Li2UO4 (space group Pnma) was studied in r2SCAN meta-GGA, where its elastic stiffness constant C44 equals 61.4 GPa, its elastic stiffness constant C55 equals 25.6 GPa and its elastic stiffness constant C66 equals 34.7 GPa.
Within r2SCAN with spin–orbit coupling, TlPaI6 (space group C2/m) is found to have a r2SCAN gap with SOC of 1.32 eV.
Mg3Rh3Ga (space group Cmmm) was studied in r2SCAN meta-GGA, where its EFG Vzz (Ga) equals 5.05 ×10²¹ V/m², its asymmetry parameter of the electric field gradient at Ga equals 0.51, its absolute value of the nuclear quadrupole coupling constant of gallium equals 20.9 MHz and its Ga NQR frequency ν_NQR (highest line) equals 10.9 MHz.
scandium trialuminide (space group P6_3/mmc) was studied in r2SCAN meta-GGA, where its partial DOS of Sc 3d states at EF per eV and Sc atom equals 0.39 and its partial DOS of Al 3p states at EF per eV and Al atom equals 0.13.
LiPd7 (space group Fm-3m) was studied in r2SCAN with spin–orbit coupling, where its spin magnetization μ₀M equals 0.24 T.
Within r2SCAN meta-GGA, CaZn2Al6 (space group P4/mmm) is found to have a 3d orbital population per Zn atom (occupied states) of 9.9, an occupied Zn 3d band centre relative to EF of -7.74 eV, a 3p orbital population per Al atom (occupied states) of 2.3 and an occupied Al 3p band centre relative to EF of -3.96 eV.
Ba2Zn(PO4)2 (space group C2/m) was studied in r2SCAN meta-GGA, where its pressure coefficient of the band gap dE_g/dP equals 34.8 meV/GPa, its calculated derivative of the band gap with respect to ln V equals -2.27 eV, its calculated V(∂Eg^dir/∂V) equals -2.87 eV and its bulk modulus under hydrostatic loading equals 65.2 GPa.
Within r2SCAN meta-GGA, La2IrPdP2O2 (space group P-4m2) is found to have an abs. cross section per particle volume (small sphere in water, 400–700 nm) of 11 μm²/μm³ and an abs. cross section per particle volume (small sphere in water, 700–1350 nm) of 17 μm²/μm³.